First-principles data

compound & space group & case & functional & remark & result \\
\hline
BaSrV$_4$N$_8$ & P$\bar{3}$1m, trigonal & at 300 K & DFT (r2SCAN) & - & size of cubic forces relative to harmonic forces in per cent for classical thermal motion 14; four-phonon share of heat-carrying phonon scattering in per cent 5; percentage of κ$_{lat}$ carried by phonon coherences 5 \\
AgZnAsS3 & Cc & - & DFT (r2SCAN) & - & peak center of the strongest Raman line 372 cm⁻¹; area percentage of the strongest Raman peak 21; Raman scattering efficiency S of the strongest mode 3000 ×10⁻⁹ per cm per sr; total Raman efficiency S$_{tot}$ 14000 ×10⁻⁹ per cm per sr; orientationally averaged clamped-ion permittivity 7.36 \\
diindium sulfide (In$_2$S) & P31m, trigonal & - & r2SCAN + SOC & The undoped crystal's own electrons and holes change the coefficient by 10 μV/K or more up to 10²⁰ per cm³ at 300 K, up to 10²⁰ at 600 K and up to 10²¹ at 900 K, and the second set's often at heavier doping and lower temperature too. Those values hang on the overlap, and on giving electrons and holes the same relaxation time. r2SCAN can close a real gap. HSE06 gives these bands no gap & relaxation-time-normalized electrical conductivity of the undoped crystal at 300 K 35 ×10¹⁸ per Ω m s; relaxation-time-normalized electrical conductivity of the undoped crystal at 600 K 41 ×10¹⁸ per Ω m s; relaxation-time-normalized electrical conductivity of the undoped crystal at 900 K 52 ×10¹⁸ per Ω m s \\
LuAgSn & P$\bar{6}$2m, hexagonal & - & PBEsol + SOC & - & plasma frequency ω$_p$ 2.0 eV; Fermi velocity v$_F$ (rms) 0.47 ×10⁶ m/s; ħω_ln 10 meV; Allen–Dynes root-mean-square phonon frequency ω$_2$ 13 meV; Eliashberg function moment 2∫ω α²F(ω) dω 19 meV²; phonon energy at which the cumulative electron-phonon coupling λ(ω) reaches half its total 11 meV \\